DFT results

When the reaction Hf(cyclo[CCHCHCHCH])(Cp)* → Hf(cyclo[CCHCHCHCH])* + (Cp)* on Hf/N-terminated HfN(100) is calculated with r2SCAN+rVV10//rev-vdW-DF2 (remark: the same calculation in rev-vdW-DF2 missed its lab check; DFT didn't follow the whole path), the activation barrier from the adsorbed reactant is 1.22 eV.
When the loss of one F atom from adsorbed SiCl₂F₂ to the Co/Si-terminated CoSi₂(110) surface, leaving SiCl₂F* and F* is calculated with rev-vdW-DF2 (remark: this method missed its lab check; DFT didn't follow the whole path), the activation barrier from the adsorbed reactant is 0.87 eV and the energy of the transition state relative to the gas-phase reactant is 0.53 eV.
When the dissociation of adsorbed N₂H₄ into 2 adsorbed NH₂ on Mo(110) with 7.1 preadsorbed CO per nm² (1.12 nm² surface supercell) is calculated with RPBE//rev-vdW-DF2, the activation barrier from the adsorbed reactant is 0.48 eV, the reverse activation barrier from the separately adsorbed products is 2.73 eV and the energy of the transition state less that on the clean surface, both relative to the gas is 0.02 eV.
We ran RPBE//rev-vdW-DF2 on SiH₂I₂(ads) → SiHI₂(ads) + H(ads) on Ni-terminated δ-Ni₂Si(100) (axes b < a < c), Si-precovered at 13.4 nm⁻² (1.05 nm² surface supercell) (remark: the surface itself rearranges; the reactant is unbound in this method, so this means little) and found that its activation barrier from the adsorbed reactant is 0.46 eV.
When Al(Me-amd)(C₂H₅)₂* dissociation into Al(Me-amd)(C₂H₅)* and C₂H₅* on Al/Ru-terminated RuAl(110) (Me-amd: N,N'-dimethylacetamidinate) is calculated with RPBE//rev-vdW-DF2 (remark: the reactant is unbound in this method, so this means little), the activation barrier from the adsorbed reactant is 0.41 eV.
We ran RPBE//rev-vdW-DF2 on the reaction Si₂H₆* → 2 SiH₃* on Si-terminated tetragonal MoSi₂(112) precovered with 4.8 Cl per nm² (1.24 nm² surface supercell) (remark: the surface itself rearranges; the layer rearranges into a higher form than its reference, and a lower one may exist; DFT didn't follow the whole path; further bonds break past the saddle; the reactant is unbound in this method, so this means little) and found that its activation barrier from the adsorbed reactant is 1.51 eV.
When adsorbed AlCl₂ → adsorbed AlCl + adsorbed Cl on θ-CuAl₂(101) with Al/Cu termination is calculated with r2SCAN+rVV10//rev-vdW-DF2 (remark: the same calculation in rev-vdW-DF2 missed its lab check), the activation barrier from the adsorbed reactant is 0.26 eV.
We ran rev-vdW-DF2 on dissociation of adsorbed TaF₅ into TaF₄* and F* on Al-terminated Al₃Ta(110) bearing 2.9 C₂H₅ per nm² (1.4 nm² surface supercell) (remark: this method missed its lab check on clean surfaces' barriers) and found that its activation barrier from the adsorbed reactant is 0.07 eV, its reverse activation barrier from the separately adsorbed products is 0.18 eV, its energy of the transition state relative to the gas-phase reactant is -2.04 eV and its energy of the transition state less that on the clean surface, both relative to the gas is 0.06 eV.
When the loss of one H atom from adsorbed CH₃CH₂CH₂CH₃ to the Rh(100) surface, leaving CH₃CH₂CH₂CH₂* and H* is calculated with r2SCAN+rVV10//rev-vdW-DF2 (remark: the same calculation in rev-vdW-DF2 missed its lab check), the activation barrier from the adsorbed reactant is 0.44 eV and the energy of the transition state relative to the gas-phase reactant is -0.29 eV.
When the reaction Si2H6* → 2 SiH3* on Si-terminated NbSi2(10-12) precovered with 9.1 Cl per nm² (1.53 nm² cell) is calculated with r2SCAN+rVV10//rev-vdW-DF2 (remark: the same calculation in rev-vdW-DF2 missed its lab check on clean surfaces' barriers; the surface itself rearranges; the layer rearranges into a lower form than its reference; an adsorbed state may be short-lived; it may split as it lands; the layer has a lower arrangement that the search missed; counts from the reactant's rearranged layer; the top may be too high, as its layer is in a higher form than the reactant's; the search may have missed a lower arrangement of the layer; may include a further rebuilding of the surface; getting through the layer probably has a higher barrier; only an estimate, as no saddle converged), the activation barrier from the adsorbed reactant is 1.70 eV.
We ran optB88-vdW//rev-vdW-DF2 on CH₃CH(CH₃)OH* dissociation to CH₃CH(CH₃)O* + H* on Cl/Ru(0001) with 5.9 Cl atoms/nm² (1.02 nm² surface supercell) (remark: the same calculation in rev-vdW-DF2 missed its lab check on clean surfaces' barriers) and found that its activation barrier from the adsorbed reactant is 1.06 eV and its energy of the transition state less that on the clean surface, both relative to the gas is 0.12 eV.
We ran r2SCAN+rVV10//rev-vdW-DF2 on the reaction Zr(CH3CH(CH2)CH3)Cp2Cl* → Zr(CH3C(CH2)CH3)Cp2Cl* + H* on Al-terminated D023-ZrAl3(110) (remark: the same calculation in rev-vdW-DF2 missed its lab check) and found that its activation barrier from the adsorbed reactant is 1.16 eV.
When Mo(NH₃)I₂* dissociation to MoI₂* + NH₃* on β-Mo₂N(001) (Mo/N termination) is calculated with optB88-vdW//rev-vdW-DF2 (remark: the same calculation in rev-vdW-DF2 missed its lab check; the barrier may be far too high, as the path may not begin at the reactant's lowest pose), the activation barrier from the adsorbed reactant is 0.74 eV.
When Si₂H₆* splitting into 2 SiH₃* on Si-terminated TaSi₂(101̄2) precovered with 9.2 Cl per nm² (1.53 nm² surface supercell) is calculated with rev-vdW-DF2 (remark: this method missed its lab check on clean surfaces' barriers; the surface itself rearranges; the layer rearranges into a lower form than its reference; it may split as it lands; the layer has a lower arrangement that the search missed; counts from the reactant's rearranged layer; the top may be too high, as its layer is in a higher form than the reactant's; may include a further rebuilding of the surface; the layer is metastable; only an estimate, as no saddle converged), the activation barrier from the adsorbed reactant is 2.73 eV.
We ran optB88-vdW//rev-vdW-DF2 on IrCl(CO)₃* dissociation to Ir(CO)₃* and Cl* on the Al/Ir-terminated IrAl(110) surface at a preadsorbed H coverage of 7.8 nm⁻² (1.02 nm² surface supercell) (remark: the same calculation in rev-vdW-DF2 missed its lab check on clean surfaces' barriers; a bond is so stretched that an adsorbate may be little more than its pieces; an adsorbed state may be short-lived) and found that its activation barrier from the adsorbed reactant is 0.23 eV.
When the reaction SiH3CH3* → SiH2CH3* + H* on Si-terminated NiSi2(111) precovered with 5.2 CH3 per nm² (1.15 nm² cell) is calculated with RPBE//rev-vdW-DF2 (remark: the reactant is unbound in this method, so this means little), the activation barrier from the adsorbed reactant is 1.22 eV.
We ran RPBE//rev-vdW-DF2 on the reaction SiH3N(CH3)2* → N(CH3)2* + SiH3* on Ru/Si-terminated CsCl-type RuSi(110) precovered with 12.3 F per nm² (0.97 nm² cell) (remark: the surface itself rearranges; the layer rearranges into a lower form than its reference; an adsorbed state may be short-lived; it may split as it lands; the layer has a lower arrangement that the search missed; counts from the reactant's rearranged layer; the top may be too high, as its layer is in a higher form than the reactant's; may include a further rebuilding of the surface; only an estimate, as no saddle converged) and found that its activation barrier from the adsorbed reactant is 6.76 eV.
When the reaction Ir(Me-amd)(CO)2* → Ir(Me-amd)(CO)* + CO* on Ir(111) precovered with 11.2 Al per nm² (1.61 nm² cell, Me-amd: N,N'-dimethylacetamidinate) is calculated with r2SCAN+rVV10//rev-vdW-DF2 (remark: the same calculation in rev-vdW-DF2 missed its lab check on clean surfaces' barriers; the surface itself rearranges; an adsorbed state may be short-lived; the barrier may be far too high, as the path may not begin at the reactant's lowest pose; the search may have missed a lower arrangement of the layer), the activation barrier from the adsorbed reactant is 1.90 eV.
When bond scission in adsorbed SiClI yielding SiI* + Cl* on the Ni/Si termination of NiSi(010) (Miller indices for b < a < c) is calculated with optB88-vdW//rev-vdW-DF2 (remark: the same calculation in rev-vdW-DF2 missed its lab check), the activation barrier from the adsorbed reactant is 0.62 eV.
When CH₂CH₂NCH₂* dissociation to C₂H₄* + CH₂N* on Ni₂Al₃(101̄1)-Al is calculated with rev-vdW-DF2 (remark: this method missed its lab check), the activation barrier from the adsorbed reactant is 0.95 eV.
When the dissociation of adsorbed Me-amd into CH₃NC(CH₃)NCH₂* and H* on Co(0001) (Me-amd: N,N'-dimethylacetamidinate) is calculated with r2SCAN+rVV10//rev-vdW-DF2 (remark: the same calculation in rev-vdW-DF2 missed its lab check), the activation barrier from the adsorbed reactant is 0.75 eV.
When the reaction NiCp(NO)* → Ni(Cp)* + NO* on Al/Ni-terminated NiAl(110) precovered with 4.3 C2H5 per nm² (0.94 nm² cell) is calculated with rev-vdW-DF2 (remark: this method missed its lab check on clean surfaces' barriers; the layer rearranges into a higher form than its reference, and a lower one may exist; the barrier may be too high, as the path starts above the reactants' lowest state), the activation barrier from the adsorbed reactant is 0.80 eV.
When the loss of one H atom from adsorbed CH₂NCH to the Pt(111) surface, leaving CHNCH* and H* is calculated with r2SCAN+rVV10//rev-vdW-DF2 (remark: the same calculation in rev-vdW-DF2 missed its lab check), the activation barrier from the adsorbed reactant is 0.81 eV.
We ran RPBE//rev-vdW-DF2 on the surface reaction cyclo[C(CH₂)CHCHCHCH]* → cyclo[C(CH)CHCHCHCH]* + H* over the Si-terminated (210) facet of HfSi (axes b < c < a) and found that its activation barrier from the adsorbed reactant is 1.33 eV and its energy of the transition state relative to the gas-phase reactant is 0.12 eV.
When N(CH₃)₂(ad) → CH₃NCH₂(ad) + H(ad) on Co/Si-terminated CoSi(100) precovered with 12.8 × 10¹⁴ Si atoms/cm² (1.17 nm² surface supercell) is calculated with r2SCAN+rVV10//rev-vdW-DF2 (remark: the same calculation in rev-vdW-DF2 missed its lab check on clean surfaces' barriers; the barrier may be too high, as the path starts above the reactants' lowest state; the surface itself rearranges; the slab's lower magnetic state isn't used), the activation barrier from the adsorbed reactant is 1.77 eV and the energy of the transition state less that on the clean surface, both relative to the gas is 1.11 eV.
We ran r2SCAN+rVV10//rev-vdW-DF2 on the reaction Sc(CH3NCH2)* → Sc* + CH3NCH2* on Sc/Si-terminated ScSi(010) (axes c < a < b) (remark: the same calculation in rev-vdW-DF2 missed its lab check) and found that its activation barrier from the adsorbed reactant is 2.03 eV.
When the step CHCN* → CH* + CN* on the (001) surface of η2-CuAl (b < c < a) with Al/Cu termination is calculated with optB88-vdW//rev-vdW-DF2 (remark: the same calculation in rev-vdW-DF2 missed its lab check), the activation barrier from the adsorbed reactant is 2.05 eV.
When the reaction Sc(N(CH3)2)3* → Sc(CH3NCH2)(N(CH3)2)2* + H* on Al/Sc-terminated Al3Sc(111) precovered with 3.4 N(CH3)2 per nm² (2.03 nm² surface supercell) is calculated with RPBE//rev-vdW-DF2 (remark: the layer rearranges into a higher form than its reference, and a lower one may exist; an adsorbed state may be short-lived; the surface itself rearranges; the reactant is unbound in this method, so this means little), the activation barrier from the adsorbed reactant is 0.82 eV.
When the reaction Rh(CO)* → Rh* + CO* on Si-terminated MnP-type RhSi(011) (axes b < a < c) precovered with 2.5 Cl per nm² (1.58 nm² surface supercell) is calculated with rev-vdW-DF2 (remark: this method missed its lab check on clean surfaces' barriers), the activation barrier from the adsorbed reactant is 1.42 eV, the reverse activation barrier from the separately adsorbed products is 0.69 eV and the energy of the transition state less that on the clean surface, both relative to the gas is 0.11 eV.
We ran RPBE//rev-vdW-DF2 on the reaction Ti(CH₃)Cl₃* → TiCl₃* + CH₃* on Si-terminated C54-TiSi₂(111) precovered with 10.3 Cl per nm² (1.36 nm² surface supercell) (remark: the surface itself rearranges; the layer rearranges into a lower form than its reference; it may split as it lands; the layer has a lower arrangement that the search missed; counts from the reactant's rearranged layer; may include a further rebuilding of the surface; the reactant is unbound in this method, so this means little) and found that its activation barrier from the adsorbed reactant is 1.28 eV.